Calculated properties

A neutral O monovacancy in Pd₃SrO₆ (Cmmm, #65) (under oxygen-rich conditions) was studied in DFT (r2SCAN), where its defect formation energy equals 2.3 eV.

Within DFT (r2SCAN), IrRh₅Hf₄ (C2/m, #12) is found to have a bulk modulus of 212 GPa.

Within hybrid DFT (HSE06), PdCu₇Sb₈F₄₈ (C2/m, #12) is found to have a theoretical band gap of 0.0 eV.

The (210) facet of ZrLa₂O₅ (Pnma, #62) was studied in DFT (r2SCAN), where its ionization energy equals 6.0 eV.

L12 Mn₃Ge (Pm-3m, #221) was studied in DFT (r2SCAN), where its density equals 7.11 g/cm³, its energy above competing phases equals 23 meV/atom and its states at Fermi level equals 0.55 per eV per atom.

zincblende CdS was studied in DFT (r2SCAN), where its density equals 4.73 g/cm³, its energy above competing phases equals -414 meV/atom and its cohesive energy equals 2.81 eV/atom. In the lab, it shows a density of 4.83 g/cm³ (cubic, 298 K). In the lab, CdS (P63mc) shows a cohesive energy of 131.6 kcal/mol, or 2.853 eV per atom.

Sr5Pt2Zn5 (Cmcm) was studied in DFT (r2SCAN), where its density equals 6.02 g/cm³, its energy above competing phases equals 11 meV/atom, its cohesive energy equals 2.81 eV/atom and its states at Fermi level equals 0.52 per eV per atom.

Ge₄SbTe₅ (Immm, #71) was studied in r2SCAN+rVV10, where its density equals 6.46 g/cm³, its energy above competing phases equals 96 meV/atom, its cohesive energy equals 3.14 eV/atom and its states at Fermi level equals 0.41 per eV per atom.

Within DFT (r2SCAN), Np₃Si₅ (P-62m, #189) is found to have a largest atomic moment of 3.52 μB, a magnetisation of 0.00 T, a size of the spin polarisation at Fermi level of 0.00 % and a lead of parallel spins over the best other order of -32 meV per magnetic atom.

Ga₄Ir₄LaCa (P4/mmm, #123) was studied in DFT (r2SCAN), where its density equals 11.01 g/cm³, its energy above competing phases equals 8 meV/atom, its cohesive energy equals 5.32 eV/atom and its states at Fermi level equals 0.53 per eV per atom.

Within DFT (r2SCAN), CoPd3Si8 (Pm-3m) is found to have a density of 5.58 g/cm³, an energy above competing phases of 136 meV/atom, a cohesive energy of 4.75 eV/atom and a states at Fermi level of 0.20 per eV per atom.

Within DFT (r2SCAN), Ga₄Ta₁₁ (P2/m, #10) is found to have a shear modulus of 94 GPa and a Young's modulus of 241 GPa.

Within r2SCANh, AlSb is found to have a net moment of 0.0 μB/atom.

Within r2SCAN+rVV10, Ac2Ni2Cl (R-3m) (remark: the magnetic order is undecided) is found to have a largest atomic moment of 0.18 μB, a magnetisation of 0.03 T, a size of the spin polarisation at Fermi level of 28 % and a lead of parallel spins over the best other order of 0.0 meV per magnetic atom.

Within r2SCAN+rVV10, the (0001) facet of AlGeTe₃ (P-31m, #162) is found to have a surface energy of 0.1 J/m2.

VMg₆O₈ (Fm-3m, #225) was studied in DFT (r2SCAN), where its volume equals 10 Å³/atom.

Within the RPA on parting layers (on PBEsol's orbitals, with r2SCAN+rVV10's spacing and relaxation), NaB₃H₈ (Pmmn, #59) is found to have an exfoliation energy by the RPA of 11.0 meV/Å².

Pd₄SrSi₄ (I4/m, #87) was studied in DFT (r2SCAN), where its volume equals 18 Å³/atom.

AlRh₅Mn₆ (Cmmm, #65) was studied in DFT (r2SCAN), where its net moment equals 0.0 μB/atom.

Cu₄SiP₈ (I4₁/a, #88) was studied in DFT (PBEsol), where its energy of formation equals -0.2 eV/atom.

The (110) facet of φ-In₂Ag (I4/mcm, #140) (slab: large) was studied in RPBE (remark: relaxed again to a volume 9% larger than its try's), where its adsorption energy of OH by RPBE equals 0.03 eV.

Within DFT (r2SCAN), the (110) facet of Fe₃Mn₅ (Cmmm, #65) is found to have a surface energy of 1.9 J/m2.

A15 Mo₃Si (Pm-3n, #223) was studied in r2SCAN+rVV10, where its net moment equals 0.0 μB/atom.

Within the study of a defect in HSE06 (with r2SCAN's lattice and size correction), Mo incorporated on the Zr sublattice in Zr₃Er₄O₁₂ (P-1, #2) (remark: 4f levels left out) is found to have a defect's donor level by HSE06, below the conduction-band bottom of 2.75 eV, a defect's acceptor level by HSE06, above the valence-band top of 3.92 eV and a defect's deepest level by HSE06, from the nearer band edge of 2.75 eV.